DFT results

According to PBE, SrZnOTe (Cmcm) has a cell parameter a of 4.151 Å, a length of lattice vector b of 14.27 Å, a length of lattice vector c of 6.080 Å, a mass per unit volume of 5.469 g cm⁻³ and a ⟨d_NN⟩ of 2.360 Å.